Calculations on Sc2TiAs3 (space group No. 139) with r²SCAN yield a shear elastic modulus of 65.7 GPa, a modulus of elasticity in tension of 162 GPa, a Poisson ratio of 0.23, a mass density of 5.19 g cm⁻³, a bulk modulus of 99.3 GPa and a Ranganathan–Ostoja-Starzewski anisotropy index of 0.53.